First-principles data

crystal; case; theory; interatomic distance d_Be–O from the defect Be, averaged over 3 adjacent O atoms [Å]
monoclinic hafnium(IV) oxide; beryllium replacing hafnium (BeHf), defect charge -2, C1 point symmetry; RPBE at r2SCAN's lattice; 1.561
α-aluminum(III) oxide; beryllium replacing aluminum (BeAl), +1 charge state, C1 symmetry, close to C3; PBEsol at r2SCAN's lattice; 1.593